{"compound": "Hg3STe2", "space_group": "I-4m2", "method": "Stillinger-Weber (force field)", "remark": "without LO-TO splitting", "ω_max(Γ) [1/cm]": 327}
{"compound": "TaTi4C5", "space_group": "R-3m", "system": "+3% uniaxial strain along [0001]", "method": "DFT-PBEsol", "electronic density of states near the Fermi level (within about 0.2 eV) [states/eV per atom]": 0.237, "strain energy Es [meV atom⁻¹]": 12.73, "uniaxial stress (tension positive) [GPa]": 13.53}
{"compound": "zinc-blende gallium(III) antimonide", "system": "+1% (001) biaxial strain", "method": "RPBE+D3", "mean atomic volume [Å^3/atom]": 29.9}
{"compound": "CaAg4As2", "space_group": "R-3m", "method": "MACE-MPA-0 (machine-learned potential)", "C44 [GPa]": 19.13}
{"compound": "HfTi2VO8", "space_group": "Pm", "method": "DFT-r2SCAN", "max. atomic spin moment ms [μB]": 0.783}
{"compound": "GaSnSbS4", "system": "sheet", "method": "AM05", "remark": "doubtful", "E_vac − E_CBM [eV]": 4.66}
{"compound": "zirconium(IV) silicate (ZrSiO4)", "space_group": "P-42_1m", "method": "r2SCAN+D3(BJ)-ATM", "bulk modulus B [GPa]": 241, "observed": "ZrSiO4 (zircon, I41/amd): bulk modulus = 225 GPa"}
{"compound": "GeSiO4", "space_group": "Cmmm", "system": "+3% [100] uniaxial strain", "method": "GLLB-SC", "hole effective mass mh* harmonically averaged over directions [m_e]": 1.500}